Computed values

hybrid DFT (HSE06) gives Hf4CF3 [#221] (constrained to the Hf4CN3 lattice) a density of states within about 0.2 eV of the Fermi level of 0.270 states/eV per atom.
LDA (VWN) gives Ta2Nb [#139] a density of states within about 0.2 eV of the Fermi level of 1.397 states/eV per atom and a mean Fermi velocity of 4.861 10⁵ m/s.
hybrid DFT (HSE06) gives VNi2Ag [#123] a density of states within about 0.2 eV of the Fermi level of 0.589 states/eV per atom and a mean Fermi velocity of 4.953 10⁵ m/s.
vdW-DF-C09 gives Sr2Zn4InGaGe2 [#38] (constrained to the Sr2Zn4AlGaGe2 lattice) a density of states within about 0.2 eV of the Fermi level of 0.222 states/eV per atom.
LAK predicts that TiAl3-type Pd3In [I4/mmm] (+1.5% uniaxial strain along [110]) has a density of states within about 0.2 eV of the Fermi level of 0.332 states/eV per atom and a mean Fermi velocity of 7.857 10⁵ m/s.
DFT (LDA) predicts that ScCu3 [#225] (constrained to the ScZn3 lattice) has a density of states within about 0.2 eV of the Fermi level of 0.670 states/eV per atom and a mean Fermi velocity of 5.049 10⁵ m/s.
vdW-DF predicts that La2RuCuC [P4/mmm] has a density of states within about 0.2 eV of the Fermi level of 0.540 states/eV per atom.
DFT (LDA) gives AgSnF6 [#2] (biaxial ε_∥ = +3%, (001) plane) a density of states within about 0.2 eV of the Fermi level of 1.167 states/eV per atom.
DFT (LDA) gives VAg2 [#191] (remark: not the ground state; doubtful) a density of states within about 0.2 eV of the Fermi level of 0.583 states/eV per atom and a mean Fermi velocity of 2.983 10⁵ m/s.
BEEF-vdW predicts that TiRh2 [#65] (biaxial ε_∥ = -0.5%, (001) plane) has a density of states within about 0.2 eV of the Fermi level of 0.730 states/eV per atom, an energy relative to the unstrained cell of 0.808 meV/atom and a mean in-plane stress, positive in tension of -1.518 GPa.
DFT (LDA) predicts that TaZnAg [P4/nmm] has a density of states within about 0.2 eV of the Fermi level of 0.584 states/eV per atom.
r²SCAN+SOC gives LaTiPt2Zn [I-4m2] (+2.25% biaxial strain in the (100) plane) a density of states within about 0.2 eV of the Fermi level of 0.888 states/eV per atom.
r²SCAN+rVV10 predicts that Ta3W4Ti [#25] has a density of states within about 0.2 eV of the Fermi level of 0.899 states/eV per atom.
MS2 predicts that Pt2Cu [#139] has a density of states within about 0.2 eV of the Fermi level of 1.200 states/eV per atom and a mean Fermi velocity of 3.593 10⁵ m/s.
r²SCAN+rVV10 predicts that NbNiAl2 [#59] has a density of states within about 0.2 eV of the Fermi level of 0.542 states/eV per atom.
TM predicts that TeSe3 [#167] (remark: doubtful) has a density of states within about 0.2 eV of the Fermi level of 0.440 states/eV per atom.
WC+SOC predicts that Ti2NbZn [#225] has a density of states within about 0.2 eV of the Fermi level of 1.046 states/eV per atom and a mean Fermi velocity of 2.779 10⁵ m/s.
DFT (r2SCAN) gives HfNbC [#69] a density of states within about 0.2 eV of the Fermi level of 0.456 states/eV per atom, a Drude plasma energy (mean over directions) of 4.830 eV and a resistivity times mean free path, ρλ (mean over directions) of 11.67 10⁻¹⁶ Ω m².
AM05 gives W6PtAl [Pm-3] (on the lattice of Nb6PtAl) a density of states within about 0.2 eV of the Fermi level of 0.490 states/eV per atom.
hybrid DFT (HSE06) predicts that AuSbAs [#156] has a density of states within about 0.2 eV of the Fermi level of 0.364 states/eV per atom.
hybrid DFT (HSE06) predicts that Au4AgIn [#12] has a density of states within about 0.2 eV of the Fermi level of 0.267 states/eV per atom.
DFT (r2SCAN) gives ScNi2P2 [#164] a density of states within about 0.2 eV of the Fermi level of 0.788 states/eV per atom, a Drude plasma energy (mean over directions) of 4.557 eV, a Drude plasma energy (in the basal plane) of 4.652 eV, a Drude plasma energy (along c) of 4.362 eV, a resistivity times mean free path, ρλ (mean over directions) of 10.82 10⁻¹⁶ Ω m² and a resistivity times mean free path, ρλ (in the basal plane) of 10.43 10⁻¹⁶ Ω m².
DFT (r2SCAN) predicts that La2Ag3Ga [#8] has a density of states within about 0.2 eV of the Fermi level of 0.658 states/eV per atom, a Drude plasma energy (mean over directions) of 2.958 eV and a resistivity times mean free path, ρλ (mean over directions) of 24.37 10⁻¹⁶ Ω m².
HSE12+SOC gives YC2 [#12] a density of states within about 0.2 eV of the Fermi level of 0.062 states/eV per atom.
HISS gives NbW3 [#123] a density of states within about 0.2 eV of the Fermi level of 0.291 states/eV per atom, a mean Fermi velocity of 8.738 10⁵ m/s, a shear modulus (Hill average) of 131.2 GPa, a Young's modulus (Hill average) of 343.9 GPa, an elastic constant C11 of 526.5 GPa and an elastic constant C12 of 193.2 GPa.
hybrid DFT (HSE06) predicts that AuSn [#70] has a density of states within about 0.2 eV of the Fermi level of 0.355 states/eV per atom.
optB88-vdW gives ScPdF6 [#2] a density of states within about 0.2 eV of the Fermi level of 0.579 states/eV per atom.
hybrid DFT (HSE06) gives Hf2GaN [R3m] (at 10 GPa) a density of states within about 0.2 eV of the Fermi level of 0.284 states/eV per atom and a mean Fermi velocity of 6.080 10⁵ m/s.
WC gives VWCuPt [#47] a density of states within about 0.2 eV of the Fermi level of 1.008 states/eV per atom and a mean Fermi velocity of 3.456 10⁵ m/s.
DFT-PBEsol predicts that YPd2As2 [#164] has a density of states within about 0.2 eV of the Fermi level of 0.590 states/eV per atom, a shear modulus (Hill average) of 37.99 GPa, a Young's modulus (Hill average) of 102.4 GPa, an elastic constant C11 of 166.1 GPa, an elastic constant C12 of 85.33 GPa and an elastic constant C13 of 88.82 GPa.
hybrid DFT (HSE06) predicts that B3N2Sb [#156] has a density of states within about 0.2 eV of the Fermi level of 0.122 states/eV per atom.
vdW-DF-C09 gives BaIrSiO6 [#149] (uniaxial strain ε = +2% along [11-20]) a density of states within about 0.2 eV of the Fermi level of 0.661 states/eV per atom, a spin polarisation near the Fermi level of 27.67 % and a largest spin moment on one atom of 0.603 μB.